Simulation summary

With r2SCAN, we obtain for monoclinic Na3ScF6 a shear modulus of 26 GPa and a Young's modulus of 65 GPa.
Calculations on BaPb2F6 [P-3m1, no. 164] with r2SCAN yield a shear modulus of 24 GPa and a Young's modulus of 65 GPa.